compound & space group & system & functional & remark & result \\
\hline
TiSi$_2$ & Cmcm, #63 & zinc replacing silicon, energetically preferred site among the inequivalent ones & r²SCAN & not checked against measurements & defect formation energy of dissolved Zn, chemical potentials fixed by bulk Zn and bulk Si 0.04 eV \\
diamond (C) & - & chromium on a lattice site, charge -1, spin 1/2, about D2d symmetry, nucleus: C with 4 C at 1.54 to 1.56 Å, 2.96 Å from the atom with the most spin, mean of 4 alike & HSE & - & smallest-magnitude principal value of the ¹³C hyperfine tensor -0.75 MHz; A(¹³C) principal value (second largest in magnitude) -0.98 MHz; largest-magnitude principal component of the carbon-13 HFC tensor 1.73 MHz; core-polarization correction to the ¹³C Fermi-contact hyperfine coupling 0.13 MHz \\
FE Hf$_{0.5}$Zr$_{0.5}$O$_2$(111) (Pca2_1) between (111)-oriented rhodium plates with no voltage across them & - & 6 cation planes thick, ordered alloy, fcc Rh strained to fit the film, abrupt single-domain model, polarization counted from cubic fluorite, with 1 O added for each outermost cation at its top interface, polarized toward the top interface & r2SCAN+rVV10 & not checked against measurements & out-of-plane internal field E$_{int}$ in the film (positive if parallel to the polarization) 5.3 MV/cm \\
La,V-codoped polar orthorhombic HfO$_2$ (Pca2₁) with 6.25% La and 6.25% V on the cation sites & - & 0 GPa, Hf$_{28}$La$_2$V$_2$O$_{64}$ quasirandom supercell, single configuration, single domain, 1-axis on the long axis, 3-axis on the polarization vector as defined from cubic fluorite & DFT-LDA & not checked against measurements & piezoelectric coefficient e$_{31}$ -1.68 C/m2; piezoelectric coefficient e$_{32}$ -1.46 C/m2; piezoelectric coefficient e$_{15}$ 0.27 C/m2; piezoelectric coefficient e$_{24}$ 0.97 C/m2 \\